{"formula": "orthorhombic silicon carbodiimide nitride", "sg": "Aea2", "case": "nickel-for-silicon substitution (Ni_Si)", "xc": "HSE06", "distance between Ni and its nearest neighbor N in the -2 charge state [Å]": 1.94, "Ni off-site displacement, q = -2 [Å]": 0.27}